Computed values

elementary step BHOC(CF3)(CHC(CF3)(O))* → BH* + hfac* over Ir(111), hfac: hexafluoroacetylacetonate
functional: harmonic transition-state theory on r2SCAN+rVV10//rev-vdW-DF2
remark: the same calculation in rev-vdW-DF2 missed its lab check on barriers
lg(k_fwd/s⁻¹) at 200 °C: 3.8
lg(k_fwd/s⁻¹) at 300 °C: 5.3
lg(k_fwd/s⁻¹) at 400 °C: 6.4
log10 of the reverse rate coefficient in s⁻¹ per surface site at 300 °C, for unit coverages of the reacting species: 4.8

formation of Sn(N(CH3)2)Cl3 and SiH3Cl from SnCl4 and SiH3N(CH3)2 by gas-phase ligand exchange
functional: ωB97X-D3(BJ)
Sn-N bond length in the first product (bond formed by the reaction): 1.98 Å
Mayer bond index for the Sn-N bond formed in the first product: 0.97
Hirshfeld charge of Sn in the first product: 0.58 e
Si–Cl internuclear separation for the new bond in the second-listed product: 2.05 Å
Mayer bond order of the new Si-Cl bond in the second product: 1.13
Hirshfeld charge of the silicon atom in the second product: 0.34 e

amorphous HfO2 surface with an OH density of 6.7 nm⁻², reaction HfCl4 → HfCl3* + Cl* at a full inhibitor layer of aniline (bound by aniline + OH* → C6H6N* + H2O; 4.2 per nm²), 1.19 nm² supercell
functional: ωB97M-V//r2SCAN+rVV10
remark: not checked against measurements; an unconfirmed saddle; one patch of a glass that a learned potential made; other bonds change too
transition-state energy relative to the separated reactants: 0.99 eV
reaction barrier from the adsorbed state: 1.68 eV
E_TS(inhibited) − E_TS(uninhibited), each at its best site: 3.53 eV

2H-MoS2 (P63/mmc) with Ta on 12.5% of the Mo sites (2.3×10²¹ cm⁻³), bulk layered crystal, periodic array of neutral dopants, at the undoped r2SCAN+rVV10 lattice, no spin-orbit coupling
functional: TASK on r2SCAN+rVV10 geometries
remark: the same calculation in HSE06 missed its lab check
Drude effective mass for an equal density of holes in the rigid bands of the undoped host: 0.937 m₀
bare plasma frequency ω_p of the pristine host under rigid-band p-type doping to the same carrier density: 1.84 eV